Simulation summary

crystal & symmetry & experimental value & method & result \\
\hline
Ti$_4$Sb$_7$Se$_{17}$ & P1 & - & r²SCAN+D4 & mass density 5.05 g cm⁻³; ΔE vs. competing phases 61 meV per atom; density of states at the Fermi energy 0.25 per eV per atom \\
AcSnGe & Cmcm & - & r2SCAN meta-GGA & mass density 7.72 g cm⁻³; ΔE vs. competing phases 16 meV per atom; cohesive energy of the solid 4.22 eV atom⁻¹; density of states at the Fermi energy 0.56 per eV per atom \\
LiBeP & P4/nmm & density 1.98 g/cm³ (anti-PbFCl type) & r²SCAN+rVV10 & mass density 2.01 g cm⁻³; ΔE vs. competing phases -127 meV per atom; cohesive energy of the solid 3.68 eV atom⁻¹ \\
K$_2$Hf$_9$N$_{12}$ & C2/m & - & r2SCAN meta-GGA & mass density 9.57 g cm⁻³; ΔE vs. competing phases 32 meV per atom; cohesive energy of the solid 6.78 eV atom⁻¹; density of states at the Fermi energy 0.16 per eV per atom \\
alpha-NaFeO2-type SrHfN$_2$ & - & - & r2SCAN meta-GGA & mass density 8.57 g cm⁻³; cohesive energy of the solid 6.06 eV atom⁻¹ \\
FeB-type NdPt & - & - & r2SCAN meta-GGA & mass density 11.72 g cm⁻³; ΔE vs. competing phases -96 meV per atom; density of states at the Fermi energy 0.52 per eV per atom \\
ThMg$_7$B$_{16}$ & P6/mmm & - & r2SCAN meta-GGA & mass density 3.87 g cm⁻³; ΔE vs. competing phases 100 meV per atom; cohesive energy of the solid 5.05 eV atom⁻¹; density of states at the Fermi energy 0.20 per eV per atom \\
CdZn$_3$Sn$_4$N$_8$ & P$\bar{4}$m2 & - & r²SCAN+rVV10 & mass density 6.71 g cm⁻³; ΔE vs. competing phases 47 meV per atom; cohesive energy of the solid 3.71 eV atom⁻¹ \\
B$_2$AsP & R3m & - & r²SCAN+rVV10 & mass density 4.20 g cm⁻³; ΔE vs. competing phases 32 meV per atom; cohesive energy of the solid 5.08 eV atom⁻¹ \\
β''-alumina-type Na$_2$NiAl$_{10}$O$_{17}$ & - & - & r2SCAN meta-GGA & mass density 3.52 g cm⁻³; ΔE vs. competing phases 12 meV per atom; cohesive energy of the solid 6.06 eV atom⁻¹ \\
Lu$_8$Si$_4$O$_{19}$(O$_2$) & P1 & - & r2SCAN meta-GGA & mass density 7.42 g cm⁻³; ΔE vs. competing phases 61 meV per atom; cohesive energy of the solid 6.87 eV atom⁻¹ \\
Ac$_3$Bi$_2$ & R$\bar{3}$m & - & optB86b-vdW & mass density 8.44 g cm⁻³; ΔE vs. competing phases 185 meV per atom; density of states at the Fermi energy 0.54 per eV per atom \\
Hg2Br3F & C2/m & - & r²SCAN+rVV10 & mass density 6.18 g cm⁻³; ΔE vs. competing phases 31 meV per atom; cohesive energy of the solid 1.93 eV atom⁻¹ \\
TaNbS & P4/nmm & - & r2SCAN meta-GGA & mass density 9.79 g cm⁻³; ΔE vs. competing phases 9 meV per atom; cohesive energy of the solid 6.55 eV atom⁻¹; density of states at the Fermi energy 0.64 per eV per atom \\
Li2Ba2Mg2Al2GeSiN8 & P-4 & - & r2SCAN meta-GGA & mass density 4.43 g cm⁻³; ΔE vs. competing phases 21 meV per atom; cohesive energy of the solid 4.67 eV atom⁻¹ \\
TlMgI3 & Pnma & - & r2SCAN meta-GGA & mass density 5.55 g cm⁻³; ΔE vs. competing phases 4 meV per atom; cohesive energy of the solid 2.55 eV atom⁻¹ \\